{"compound": "HfSnGeSiO8", "space_group": "P-1", "method": "HSE03", "remark": "doubtful: it includes the strain energy of another functional's geometry", "energy of mixing from Sn2GeSiO8 and Hf2GeSiO8 in the C2/m structure [meV/atom]": 8.591}